Calculated properties

| crystal | space group | system | theory | result |
|---|---|---|---|---|
| CsRbLiSb | P2₁/m | - | HSE | calculated minimum direct energy gap 1.539 eV |
| MgNbCu₄ | F4̄3m | - | GGA-PBEsol | VRH Poisson's ratio 0.307; polycrystalline P-wave velocity 5.518 km s⁻¹; polycrystalline transverse sound velocity 2.910 km s⁻¹; θD from elastic constants 407.0 K |
| ZrSiC₂ | P6₃mc | -2.25% biaxial strain in the (0001) plane, other dimensions held | M11 | calculated minimum direct energy gap 5.851 eV |
| Cs₂LiTlCl₆ | Fm3̄m | - | GGA-PBEsol | softest optical mode frequency at q = 0 (negative if unstable) 39.62 1/cm; average high-frequency dielectric constant 3.545; directionally averaged long-wavelength refractive index 1.883; signed birefringence (nε − nω) 0.000 |